Q: What does r2SCAN+rVV10 give for nitrosonium hexafluorophosphate ((NO)(PF<sub>6</sub>)) [Cc]?
A: The formation energy is -2.14 eV per atom.

Task: estimate the r²SCAN result for MgNbB<sub>4</sub> [Immm].
Answer: formation energy -0.51 eV per atom

Task: estimate the r²SCAN result for Ba<sub>3</sub>MgAu<sub>3</sub> [C2/m].
Answer: formation energy -0.68 eV per atom

Q: What does r²SCAN give for ErScSeS<sub>2</sub> [Pnma]?
A: The formation energy is -2.21 eV per atom.

Q: What does r²SCAN give for Li<sub>3</sub>SnSb<sub>3</sub>Te<sub>6</sub>Se [R3]?
A: The formation energy is -0.50 eV per atom.

Task: estimate the r²SCAN result for BaPt<sub>4</sub>Sn<sub>6</sub>P<sub>6</sub> [R-3].
Answer: formation energy -0.64 eV per atom

Task: estimate the r2SCAN+rVV10 result for As<sub>2</sub>Se<sub>2</sub>S [R-3m].
Answer: formation energy -0.11 eV per atom

Task: estimate the r2SCAN+U result for vanadium(III) oxyfluoride (VOF) [Pnma].
Answer: formation energy -2.81 eV per atom